Calculated properties

At the HSE level, the (100) surface of GeO2 (Pna21) (ending in O over Ge, O and O, from the bulk band edges) shows an E_vac − E_CBM of 3.64 eV.
According to r2SCAN+rVV10, the monoclinic Au2Cs3Br11(001) surface (P2_1/c) (outermost layer Br, subsurface Br and AuBr, from the bulk band edges) has an E_vac − E_CBM of 5.23 eV.
At the r2SCAN with HSE06 band edges level, Te on Bi's site in Bi2Te2O5(TeO3)2 (P21/c) (site 4e at 0.14 0.12 0.08, in the growth that favours it most) (remark: further charges may be stable) shows a formation energy at the VBM for charge state +1 of -1.87 eV.
At the r2SCAN with HSE06 band edges level, an Ir substitutional (Ir_{Si}) in diamond cubic Si (at the allowed chemical potentials that minimize its formation energy) shows a formation energy at the VBM for charge state +1 of 1.63 eV, a formation energy at the VBM for charge state 0 of 2.17 eV, a formation energy at the VBM for charge state -1 of 3.12 eV and a formation energy at the VBM for charge state -2 of 4.58 eV.